First-principles data

According to r2SCAN+rVV10, Ag3ReBr6Cl2 (space group C2/m) has a 4d orbital population per Ag atom (occupied states) of 9.8, a centre of gravity of the occupied Ag 4d states with respect to the Fermi energy of -2.78 eV, a 5d orbital population per Re atom (occupied states) of 5.2, a centre of gravity of the occupied Re 5d states with respect to the Fermi energy of -3.26 eV, a 4p orbital population per Br atom (occupied states) of 5.3 and a centre of gravity of the occupied Br 4p states with respect to the Fermi energy of -2.85 eV.

According to r2SCAN+rVV10, Nd3AlS6 (space group Cmc21) has an energy separation between the two highest valence bands of 0.01 eV.

At the DFT-r2SCAN level, Y3Au4Si4 (space group Immm) shows a bare conduction-electron plasma energy Ep of 3.60 eV, a lowest unscreened intraband plasma energy over electric-field directions of 2.32 eV, a lowest plasmon energy of 15.48 eV, a percentage of solar radiation absorbed by an opaque slab of 49 %, a visible light transmission (VLT) through a 10 nm film of 36 % and a hyperbolic spectral bandwidth Δ(ħω) of 0.00 eV.

At the DFT-r2SCAN level, CaBi2IrO8 (space group Cmmm) shows a calcium 3d density of states at the Fermi energy per eV per calcium atom of 0.020, a bismuth 6s density of states at the Fermi energy per eV per bismuth atom of 0.078, a bismuth 6p density of states at the Fermi energy per eV per bismuth atom of 0.007, an iridium 5d density of states at the Fermi energy per eV per iridium atom of 0.35 and an oxygen 2p density of states at the Fermi energy per eV per oxygen atom of 0.093.

At the DFT-r2SCAN level, LaZn4Ge3 (space group P4/mmm) shows a reflectance at a wavelength of 450 nm of 58 %, a reflectance at a wavelength of 550 nm of 56 %, a reflectance at a wavelength of 633 nm of 59 % and a reflectance at a wavelength of 650 nm of 60 %.

At the r2SCAN+U level, Sr2Cu2FeAlO7 (space group Ima2) shows a convex hull distance ΔE_hull of 85 meV per atom and a density of 5.14 g/cm^3.

At the r2SCAN+rVV10 level, C9H13NO6S (space group P21) shows an energy separation between the two highest valence bands of 0.00 eV.

According to r2SCAN shifted to the HSE06 gap, tantalum pentoxide (Ta2O5) (space group Cm) has a refractive index at 589 nm nearly normal to the bc plane of 2.11, a refractive index for 589 nm light polarised parallel to the b-axis of 2.14 and a n (λ = 589 nm, E at 6° to c) of 2.27. Experimentally, Ta2O5 (phase not stated) has a refractive index of 2.24 (single crystal, at 514.5 nm).

According to r2SCAN+U, BaWF7 (space group P21/m) has an electron effective mass of 7.50 m0.

According to DFT-r2SCAN, TlAcUO6 (space group P-31c) has an E_form of -2.69 eV atom⁻¹.

At the DFT-r2SCAN level, Y2MnNpO8 (space group C2/m) shows a theoretical minimum direct band gap of 0.67 eV and a theoretical band gap including spin-orbit coupling of 0.61 eV.

According to r2SCAN+U, LaTi11O20 (space group P-1) has a convex hull distance ΔE_hull of 15 meV per atom and a density of 4.60 g/cm^3.

According to DFT-HSE06, AgCrZrS4 (space group P2/m) has a theoretical band gap Eg of 1.36 eV.

At the r2SCAN+rVV10 level, K6TeBr4 (space group Cmcm) shows an E_form of -1.73 eV atom⁻¹.

According to DFT-r2SCAN, Pt2Au (space group P-3m1) has a C_abs/V of a small sphere in water (400–700 nm) of 16 μm²/μm³ and a C_abs/V of a small sphere in water (700–1350 nm) of 2.8 μm²/μm³.

According to r2SCAN+rVV10, BiInS3 (space group P21/m) has an electron effective mass along b of 0.20 m0, an effective mass of electrons at an angle of 6° to the normal of the (100) plane of 0.49 m0 and an electron effective mass in a direction tilted 6 degrees from the c axis of 0.65 m0.